Computed values

We ran HSE06 on Bi on Al's site in wurtzite AlN in P63mc and found that its most positive stable charge state is 2 e and its lowest value of q among the stable charge states is -2 e.
We ran DD-RSH-CAM on a Pb-on-Ga substitution in CuAu-I GaAlAs$_2$ (an ordered alloy) (remark: this method missed its lab check) and found that its most positive stable charge state is 1 e and its lowest value of q among the stable charge states is -1 e.
We ran HSE06 on a Ce-on-Si substitution in sinoite (Si$_2$ON$_2$) (remark: a further charge may be stable; not checked against measurements) and found that its most positive stable charge state is 1 e and its lowest value of q among the stable charge states is -3 e.
We ran HSE06 on B in an interstitial position in tetragonal ZrO$_2$ in P4$_2$/nmc (remark: a lower state may be missing; this method missed its lab check) and found that its most positive stable charge state is 3 e and its lowest value of q among the stable charge states is -1 e.
When an As-on-Be substitution in alpha-BeO is calculated with DD-RSH-CAM, the most positive stable charge state is 3 e and the lowest value of q among the stable charge states is -5 e.
We ran HSE06 on a Mo-on-Hf substitution in ferroelectric orthorhombic HfO$_2$ and found that its most positive stable charge state is 2 e and its lowest value of q among the stable charge states is -4 e.
We ran HSE06 on a Br-on-O substitution in bixbyite In$_2$O$_3$ in Ia-3 (remark: a further charge may be stable; this method missed its lab check) and found that its most positive stable charge state is 1 e and its lowest value of q among the stable charge states is 0.00 e.
When a Be-on-Si substitution in alpha-Si$_3$N$_4$ in P31c (on the 6c site with 4 N neighbours at a mean 1.73 Å) is calculated with HSE06 (remark: a further charge may be stable), the most positive stable charge state is 0.00 e and the lowest value of q among the stable charge states is -2 e.
When Br on Ge's site in GeSi3 in P-4m2 (an ordered alloy) is calculated with DD-RSH-CAM (remark: a charge may not be stable; a further charge may be stable; this method missed its lab check), the most positive stable charge state is 1 e.
We ran dielectric-dependent range-separated hybrid r2SCAN on Janus 2H MoSSe monolayer (no substrate) with substitutional N_Se and found that its maximum stable charge state is 1 e and its smallest stable q (signed) is -1 e.
We ran DD-RSH-CAM on interstitial N in zinc-blende ZnSe in F-43m (remark: a lower state may be missing; this method missed its lab check) and found that its most positive stable charge state is 1 e and its lowest value of q among the stable charge states is -1 e.
When a Hf-on-Al substitution in cubic In$_3$AlAs$_4$ in P-43m (an ordered alloy) is calculated with r2SCAN+rVV10 with HSE06 band edges (remark: this method missed its lab check), the most positive stable charge state is 1 e and the lowest value of q among the stable charge states is 0.00 e.
We ran r2SCAN with HSE06 band edges on Ta on Ti's site in tetragonal BaTiO3 in P4mm (remark: the perfect host is probably unstable at 0 K; a further charge may be stable; this method missed its lab check) and found that its most positive stable charge state is 1 e and its lowest value of q among the stable charge states is 0.00 e.
When a Pb-on-Zn substitution in inverse spinel Zn$_2$SnO$_4$ in P4$_1$22 (on the 4c site with 4 O neighbours at a mean 1.99 Å) is calculated with r2SCAN with HSE06 band edges (remark: a further charge may be stable), the most positive stable charge state is 2 e and the lowest value of q among the stable charge states is 0.00 e.
When K in an interstitial position in zircon (ZrSiO$_4$) is calculated with r2SCAN with HSE06 band edges (remark: a lower state may be missing; the carriers may be the host's own; a further charge may be stable), the most positive stable charge state is 1 e and the lowest value of q among the stable charge states is 0.00 e.
We ran r2SCAN with HSE06 band edges on a Cl-on-P substitution in cubic BP (remark: a further charge may be stable) and found that its most positive stable charge state is 2 e and its lowest value of q among the stable charge states is 0.00 e.
We ran r2SCAN+rVV10 with HSE06 band edges on a C-on-Sb substitution in tellurantimony (Sb$_2$Te$_3$) (remark: a charge may not be stable; this method missed its lab check) and found that its most positive stable charge state is 1 e.
We ran r2SCAN with HSE06 band edges on Ru in an interstitial position in ferroelectric LiTaO$_3$ in R3c (remark: a lower state may be missing; a further charge may be stable; the carriers may be the host's own; a charge may not be stable) and found that its most positive stable charge state is 6 e.
We ran HSE06 on P in an interstitial position in cubic Y$_2$O$_3$ in Ia-3 (remark: a lower state may be missing; this method missed its lab check) and found that its most positive stable charge state is 5 e and its lowest value of q among the stable charge states is -3 e.
We ran r2SCAN+rVV10 with HSE06 band edges on a H-on-Se substitution in antimonselite (Sb$_2$Se$_3$) (on the 4c site with 3 Sb neighbours at a mean 2.87 Å) (remark: a further charge may be stable; this method missed its lab check) and found that its most positive stable charge state is 1 e and its lowest value of q among the stable charge states is -1 e.
When a Sr-on-Sn substitution in rutile SnO$_2$ is calculated with r2SCAN with HSE06 band edges (remark: a further charge may be stable), the most positive stable charge state is 0.00 e and the lowest value of q among the stable charge states is -2 e.
When a Br-on-Se substitution in 2H-WSe$_2$ is calculated with r2SCAN+rVV10 with HSE06 band edges (remark: a further charge may be stable; this method missed its lab check), the most positive stable charge state is 1 e and the lowest value of q among the stable charge states is 0.00 e.
When a Bi-on-In substitution in cubic InAs in F-43m is calculated with HSE06 (remark: a charge may not be stable; a lower state may be missing; a further charge may be stable; this method missed its lab check), the most positive stable charge state is 2 e.
When Ni on Ga's site in wurtzite GaN in P63mc is calculated with HSE06 (remark: this method missed its lab check), the most positive stable charge state is 0.00 e and the lowest value of q among the stable charge states is -1 e.